Formula	Symmetry	Case	Method	Remark	Result
Cu-Al compound Cu₃Al	Pmmn	unsupported nanowire of diameter 0.74 nm with its axis along [001], made, with the a axis shorter than b, 16 atoms per repeat, as Al4Cu12, 300 K, current along the wire	PBEsol on rescaled r2SCAN geometries	not checked against measurements	ballistic-limit conductance (chemical potential shift Δμ = -0.2 eV) 4.68 G₀; ballistic-limit conductance (chemical potential shift Δμ = -0.1 eV) 4.93 G₀; ballistic-limit conductance (chemical potential shift Δμ = +0.1 eV) 6.16 G₀; ballistic-limit conductance (chemical potential shift Δμ = +0.2 eV) 6.34 G₀
Ni-Al compound Ni₂Al₃	P3̄m1	unsupported nanowire of diameter 0.84 nm with its axis along [0001], made, 20 atoms per repeat, as Al12Ni8, 300 K, current along the wire	PBEsol on rescaled r2SCAN geometries	not checked against measurements	ballistic-limit conductance (chemical potential shift Δμ = -0.2 eV) 4.67 G₀; ballistic-limit conductance (chemical potential shift Δμ = -0.1 eV) 5.77 G₀; ballistic-limit conductance (chemical potential shift Δμ = +0.1 eV) 5.94 G₀; ballistic-limit conductance (chemical potential shift Δμ = +0.2 eV) 5.51 G₀
tantalum monocarbide	Fm3̄m	unsupported nanowire of diameter 0.43 nm with its axis along [111], made, 10 atoms per repeat, as Ta5C5, 300 K, current along the wire	RPBE on rescaled r2SCAN geometries	not checked against measurements; partly reconstructed from the ideal cut; very sensitive to the Fermi level; run without spin, though it may be magnetic	ballistic conductance 1.07 G₀; G_ballistic/A 0.565 ×10¹⁵ S/m²; conductance per unit cross section relative to bulk in the ballistic limit 0.504; conductivity relative to bulk at the same constant relaxation time 0.378
platinum dialuminide	Fm3̄m	unsupported nanowire of diameter 0.58 nm with its axis along [100], made, 9 atoms per repeat, as Al6Pt3, 300 K, current along the wire	r²SCAN	not checked against measurements	ballistic-limit conductance (chemical potential shift Δμ = -0.2 eV) 0.644 G₀; ballistic-limit conductance (chemical potential shift Δμ = -0.1 eV) 0.0180 G₀; ballistic-limit conductance (chemical potential shift Δμ = +0.1 eV) 0.0316 G₀; ballistic-limit conductance (chemical potential shift Δμ = +0.2 eV) 0.990 G₀
ditantalum silicide	I4/mcm	unsupported nanowire of diameter 0.63 nm with its axis along [100], made, 12 atoms per repeat, as Ta8Si4, 300 K, current along the wire	RPBE on rescaled r2SCAN geometries	not checked against measurements; very sensitive to the Fermi level	ballistic-limit conductance (chemical potential shift Δμ = -0.2 eV) 1.75 G₀; ballistic-limit conductance (chemical potential shift Δμ = -0.1 eV) 2.13 G₀; ballistic-limit conductance (chemical potential shift Δμ = +0.1 eV) 1.42 G₀; ballistic-limit conductance (chemical potential shift Δμ = +0.2 eV) 1.77 G₀
osmium monosilicide	Pm3̄m	unsupported nanowire of diameter 0.48 nm with its axis along [110], made, 6 atoms per repeat, as Os3Si3, 300 K, current along the wire	r²SCAN	not checked against measurements; partly reconstructed from the ideal cut; another spin state competes	ballistic-limit conductance (chemical potential shift Δμ = -0.2 eV) 1.26 G₀; ballistic-limit conductance (chemical potential shift Δμ = -0.1 eV) 1.62 G₀; ballistic-limit conductance (chemical potential shift Δμ = +0.1 eV) 1.07 G₀; ballistic-limit conductance (chemical potential shift Δμ = +0.2 eV) 2.68 G₀